First-principles data

Compound	Symmetry	Case	Functional	Remark	Result	lab value
δ-Pd₂Al₃	-	+2% strain applied along the [11̄00] axis	r2SCAN	-	lattice parameter a 4.273 angstrom; lattice parameter c 5.143 angstrom; ρ 6.083 g/cm³; ⟨dNN⟩ 2.527 angstrom; shortest Al–neighbor distance in the first coordination shell 2.518 angstrom; longest Al–neighbour distance in the first coordination sphere 3.096 angstrom	unstrained Pd2Al3 (Ni2Al3 type (D5_13), hexagonal, P-3m1): a = 4.22, c = 5.15 Å (X-ray diffraction); unstrained Pd2Al3 (P-3m1): density = 6.132 g/cm³ (X-ray)
orthorhombic BrI	Cmcm	unrelaxed symmetry: Cmcm	rev-vdW-DF2	doubtful	lattice parameter a 7.042 angstrom; lattice constant b 4.772 angstrom	-